DFT results

Within CHGNet 0.3.0 (machine-learned potential), BiAlO3 (R3c) (at 5 GPa) is found to have a stiffness matrix element C44 of 71.73 GPa, a Poisson's ratio (Hill) of 0.320, a longitudinal wave velocity of the polycrystalline aggregate of 5.493 km/s, an isotropic aggregate V_S of 2.828 km/s and a θ_D from elastic constants of 424.7 K.